hexagonal Co (P63/mmc), bound vacancy–sulfur pair, ferromagnetic state, vacancies in thermodynamic equilibrium, S2 pressure of 1 bar, provided no compound precipitates
functional: RPBE
remark: not checked against measurements
log₁₀ solubility of S (S/host atomic ratio) at 100 °C: -8.1
log₁₀ solubility of S (S/host atomic ratio) at 400 °C: -5.9
log₁₀ solubility of S (S/host atomic ratio) at 800 °C: -4.8

tetragonal Ir1 O2 (P42/mnm), S interstitial, S_O plus the kicked-out O atom, p_H2S = p_H2 = 1 bar, competing compounds not considered
functional: DFT (r2SCAN)
remark: not checked against measurements
log₁₀ solubility of S (S/host atomic ratio) at 100 °C: -64.4
log₁₀ solubility of S (S/host atomic ratio) at 400 °C: -37.1
log₁₀ solubility of S (S/host atomic ratio) at 800 °C: -24.3